Compound & Space group & System & Functional & Remark & Result \\
\hline
tetragonal Ag$_2$TcFCl$_5$ & I4mm & - & TASK & - & density of electronic states g(E) within roughly 0.2 eV on either side of the Fermi level 0.943 states/eV per atom \\
rhombohedral BaBiF$_6$ & R$\bar{3}$m & at p = 8 GPa & SCAN & - & density of electronic states g(E) within roughly 0.2 eV on either side of the Fermi level 0.386 states/eV per atom \\
orthorhombic Hf$_3$TiRu$_2$ & Amm2 & - & r²SCAN & - & density of electronic states g(E) within roughly 0.2 eV on either side of the Fermi level 0.925 states/eV per atom \\
rhombohedral Zr$_2$GaB & R$\bar{3}$m & under biaxial strain of +1% in the (11$\bar{2}$0) plane & r²SCAN & - & density of electronic states g(E) within roughly 0.2 eV on either side of the Fermi level 0.452 states/eV per atom; Fermi-surface average of v$_F$ 4.786 10⁵ m/s; strain energy per atom 2.361 meV atom⁻¹; mean in-plane stress σ$_∥$ (positive = tensile) 2.101 GPa \\
Mg4IrPtAl2 & P-6m2 & at 6 GPa & HSE06 & - & density of electronic states g(E) within roughly 0.2 eV on either side of the Fermi level 0.327 states/eV per atom \\
rhombohedral CaGe$_2$P$_2$ & R$\bar{3}$m & under biaxial strain of -0.8% in the (0001) plane & HSE06 & - & density of electronic states g(E) within roughly 0.2 eV on either side of the Fermi level 0.055 states/eV per atom \\
hexagonal Mg$_3$Y$_3$PtCu$_2$ & P$\bar{6}$2m & - & OFR2 & - & density of electronic states g(E) within roughly 0.2 eV on either side of the Fermi level 0.991 states/eV per atom \\
tetragonal Nb$_5$MnAu$_4$ & P4/mmm & - & PBEsol & - & density of electronic states g(E) within roughly 0.2 eV on either side of the Fermi level 0.936 states/eV per atom; isotropic shear modulus μ (Hill approximation) 51.18 GPa; aggregate Young's modulus Y (VRH) 141.5 GPa; elastic modulus C$_{11}$ 273.1 GPa; elastic modulus C$_{12}$ 128.3 GPa; elastic modulus C$_{13}$ 185.2 GPa \\
tetragonal Zr$_2$IrPd$_3$Si$_4$ & P$\bar{4}$m2 & - & PBEsol & - & density of electronic states g(E) within roughly 0.2 eV on either side of the Fermi level 0.278 states/eV per atom \\
monoclinic Nb$_2$InO$_6$ & C2/m & - & r²SCAN & - & density of electronic states g(E) within roughly 0.2 eV on either side of the Fermi level 0.343 states/eV per atom \\
Sc3Cu4 & I4/mmm & +1.6% biaxial strain in the (001) plane, other dimensions held & GAM & - & density of electronic states g(E) within roughly 0.2 eV on either side of the Fermi level 0.844 states/eV per atom; spin polarization near the Fermi level 15.54 %; highest spin magnetic moment among all atomic sites 0.147 μB \\
tetragonal AuIn$_8$ & I4/mmm & - & PBEsol & - & density of electronic states g(E) within roughly 0.2 eV on either side of the Fermi level 0.434 states/eV per atom \\
tetragonal Nb$_4$Al$_3$ & I4/mmm & under biaxial strain of +3% in the (001) plane & r²SCAN & - & density of electronic states g(E) within roughly 0.2 eV on either side of the Fermi level 0.858 states/eV per atom; strain energy per atom 24.51 meV atom⁻¹; mean in-plane stress σ$_∥$ (positive = tensile) 7.461 GPa \\
tetragonal Sr$_4$Al$_5$La & P4/mmm & constrained to the Sr$_4$Mg$_5$La lattice & SOGGA & doubtful & density of electronic states g(E) within roughly 0.2 eV on either side of the Fermi level 0.672 states/eV per atom \\
AlB2-type niobium diboride & - & (10$\bar{1}$0) biaxial strain, ε$_∥$ = +3.6%, ε$_⊥$ = 0 & HSE06 & - & density of electronic states g(E) within roughly 0.2 eV on either side of the Fermi level 0.301 states/eV per atom; Fermi-surface average of v$_F$ 9.610 10⁵ m/s; strain energy per atom 51.58 meV atom⁻¹; mean in-plane stress σ$_∥$ (positive = tensile) 23.30 GPa \\
tetragonal CsCd$_4$Bi$_3$ & P4/mmm & ε_[110] = -1.2%, uniaxial & HSE06 & - & density of electronic states g(E) within roughly 0.2 eV on either side of the Fermi level 0.080 states/eV per atom \\
In2GaSbN4 & Amm2 & - & r²SCAN & - & density of electronic states g(E) within roughly 0.2 eV on either side of the Fermi level 0.124 states/eV per atom \\
C15 ZrNi$_2$ & - & - & r²SCAN & - & density of electronic states g(E) within roughly 0.2 eV on either side of the Fermi level 0.942 states/eV per atom \\
PtAl4Ga & P4/mmm & on the lattice of PtAl4Si & HSE06 & - & density of electronic states g(E) within roughly 0.2 eV on either side of the Fermi level 0.271 states/eV per atom \\
UFe3B2 & P6/mmm & - & PBEsol & - & density of electronic states g(E) within roughly 0.2 eV on either side of the Fermi level 0.686 states/eV per atom \\
orthorhombic Zr$_3$AlN & Cmcm & ε_[001] = -1.5%, uniaxial & r²SCAN & - & density of electronic states g(E) within roughly 0.2 eV on either side of the Fermi level 0.539 states/eV per atom; strain energy per atom 2.698 meV atom⁻¹; uniaxial stress (tension positive) -3.374 GPa \\
cubic MoTlCl$_6$ & Fm$\bar{3}$m & - & r²SCAN & - & density of electronic states g(E) within roughly 0.2 eV on either side of the Fermi level 0.977 states/eV per atom; spin polarization near the Fermi level 100 %; highest spin magnetic moment among all atomic sites 0.924 μB \\
tetragonal YScS & P4/nmm & - & HSE03 & - & density of electronic states g(E) within roughly 0.2 eV on either side of the Fermi level 0.517 states/eV per atom \\
RbRuS2 & C2/c & at 1.5 GPa & TM & doubtful: the average over energy may be far from the value at the Fermi level itself, and can even change the other way & density of electronic states g(E) within roughly 0.2 eV on either side of the Fermi level 0.720 states/eV per atom \\